Computed values

ScFeGe in P31m, Ru substitutional on Fe, 1-in-9 replacement
functional: DFT-PBE
a: 6.542 Å
cell parameter along the c axis: 3.931 Å
average bond length at the dopant site (6 nearest neighbors): 2.627 Å
atomic volume change ΔΩ/Ω0: 0.766 %

InAl₂PAs₂ in Imm2
functional: DFT-PBE
a: 4.089 Å
lattice parameter b: 4.108 Å
cell parameter along the c axis: 17.43 Å

CoNi₂Cu in Pmm2
functional: DFT-PBEsol
a: 2.452 Å
lattice parameter b: 3.521 Å
cell parameter along the c axis: 4.920 Å
density: 9.380 g/cm³
average nearest-neighbor distance ⟨dNN⟩: 2.427 Å
shortest interatomic distance: 2.413 Å

SnGe in F4̄3m
functional: DFT-PBEsol
a: 6.109 Å
density: 5.574 g/cm³
average nearest-neighbor distance ⟨dNN⟩: 2.645 Å
smallest separation between two non-hydrogen atoms: 2.645 Å

MoVS₃Se in P3m1
functional: PBE+D3(BJ)
a: 3.177 Å
cell parameter along the c axis: 12.05 Å

ZrNiSi₂ in Pmn2₁
functional: DFT-PBE
a: 3.881 Å
lattice parameter b: 5.715 Å
cell parameter along the c axis: 5.227 Å
density: 5.904 g/cm³
average nearest-neighbor distance ⟨dNN⟩: 2.467 Å
shortest interatomic distance: 2.368 Å

Li2TaNbO6 in R3, Na substituting for Li (site 1 of 2), 1 in 8
functional: DFT-PBE
a: 5.246 Å
cell parameter along the c axis: 13.95 Å
average bond length at the dopant site (6 nearest neighbors): 2.338 Å
atomic volume change ΔΩ/Ω0: 2.146 %

Al₃N₂As in Imm2
functional: DFT-PBE
a: 3.299 Å
lattice parameter b: 10.35 Å
cell parameter along the c axis: 4.825 Å
density: 3.706 g/cm³
average nearest-neighbor distance ⟨dNN⟩: 2.007 Å
shortest interatomic distance: 1.918 Å